Pb₆S₃Se₂Te [C2/m] | LDA (remark: doubtful: the gap is so narrow that the bands may be inverted) | harmonic mean of the directional hole effective masses: 0.099 m_0
2H-silver indium oxide | PBEsol (remark: doubtful: the gap is so narrow that the bands may be inverted) | harmonic mean of the directional hole effective masses: 1.175 m_0
Ge₂SbScSe₅ [P3m1], free-standing 2D crystal, 1-layer-thick film | PBE | harmonic mean of the directional hole effective masses: 0.301 m_0
LiNbS₃ [R3c] | LDA | harmonic mean of the directional hole effective masses: 0.722 m_0
K4BrCl3 [Im-3m] | revPBE | harmonic mean of the directional hole effective masses: 1.187 m_0
AsCl₅Mg₄ [P6̄2m] | LDA (remark: doubtful) | harmonic mean of the directional hole effective masses: 3.323 m_0
ordered GaSe₀.₅S₀.₅ [C2/m], free-standing 2D crystal, 1-layer-thick film | LDA | harmonic mean of the directional hole effective masses: 2.877 m_0
B₈N₅P₃ [Cm] | GFN1-xTB (tight binding) | harmonic mean of the directional hole effective masses: 0.523 m_0 | G_VRH: 211.2 GPa | aggregate Young's modulus Y (VRH): 497.8 GPa | largest normal-mode wavenumber at the simulation cell's Brillouin-zone center: 991.9 cm⁻¹ | energy of mixing ΔE_mix (reference states: BN and BP, both in space group P63mc): 414.3 meV atom⁻¹ | ν_H: 0.178
ordered Sc₀.₈In₀.₂N [Immm] | r²SCAN | harmonic mean of the directional hole effective masses: 0.481 m_0
half-Heusler AuScSn | SCAN | harmonic mean of the directional hole effective masses: 0.306 m_0
Al₈As₃PSb₄ [I4̄m2] | r2SCAN+D3(BJ) | harmonic mean of the directional hole effective masses: 0.237 m_0 | energy of mixing ΔE_mix (reference states: Al₂AsSb and Al₂PSb, both in space group P4̄m2): 1.318 meV atom⁻¹
BaO₁₂PbSn₄Sr₂ [P4/mmm] | PBEsol (remark: doubtful) | harmonic mean of the directional hole effective masses: 1.089 m_0
BiO₄Se₂Y₃ [Amm2] | TPSS | harmonic mean of the directional hole effective masses: 0.672 m_0
Al6As2PSb3 [P31m] | PBEsol (remark: doubtful: the gap is so narrow that the bands may be inverted) | harmonic mean of the directional hole effective masses: 0.241 m_0
ordered WS₁.₅Te₀.₅ [Pmn2₁] | LDA | harmonic mean of the directional hole effective masses: 0.808 m_0
Ge2SSe [P21/m], sheet, 3 layers | WC (remark: doubtful) | harmonic mean of the directional hole effective masses: 0.730 m_0
As₂Ga₆P₃Sb [Pm] | LDA (remark: doubtful: the gap is so narrow that the bands may be inverted) | harmonic mean of the directional hole effective masses: 0.097 m_0
Al₄Ga₄Ge₃O₂₀Si [P1] | PBE | harmonic mean of the directional hole effective masses: 2.815 m_0 | energy of mixing ΔE_mix (reference states: GaAlGeO₅ and GaAlSiO₅, both in space group Pc): 0.632 meV atom⁻¹
AsIn₂O₅ [P1̄] | LDA | harmonic mean of the directional hole effective masses: 1.655 m_0
Sb2Se2Te [R-3m], sheet, 1 layer | r2SCAN+D4 | harmonic mean of the directional hole effective masses: 0.641 m_0
Al₂CS [R3m] | PW91 | harmonic mean of the directional hole effective masses: 0.489 m_0
Sn3PtSe8 [C2/m] | vdW-DF-cx | harmonic mean of the directional hole effective masses: 0.240 m_0
GeSi₁₀Sn [Pm] | WC (remark: doubtful: the gap is so narrow that the bands may be inverted) | harmonic mean of the directional hole effective masses: 0.257 m_0
YTaO₄ (yttrium tantalate) [I4̄m2] | MS2 | harmonic mean of the directional hole effective masses: 2.916 m_0
InTe (indium monotelluride) [R3m], free-standing 2D crystal, 2 ML | LDA | harmonic mean of the directional hole effective masses: 1.314 m_0
Sb4SeTe5 [P2/m], sheet, 2 layers | r2SCAN+D3(BJ) (remark: doubtful) | harmonic mean of the directional hole effective masses: 0.411 m_0
GeSiO3 [R-3], sheet, 1 layer | rev-vdW-DF2 | harmonic mean of the directional hole effective masses: 1.716 m_0
HLaS [P4/nmm] | r2SCAN+SOC | harmonic mean of the directional hole effective masses: 0.503 m_0
MgTiO3 [R32] | PBEsol (remark: doubtful) | harmonic mean of the directional hole effective masses: 1.149 m_0
AlGaIn₂O₆ [Cm] | PBEsol (remark: doubtful) | harmonic mean of the directional hole effective masses: 8.059 m_0
O₆Pb₂SnTi [Fm3̄m] | PBE (remark: doubtful) | harmonic mean of the directional hole effective masses: 0.822 m_0
HgSe₃TeZn₃ [Cm] | revPBE | harmonic mean of the directional hole effective masses: 0.194 m_0